Computed values

According to DFT-PBEsol, Ni diffusion in bulk hcp Ru (remark: the same calculation in r2SCAN missed its lab check) has a migration barrier of the pair of substitutional Ni and a vacancy on Ru sites of 2.16 eV.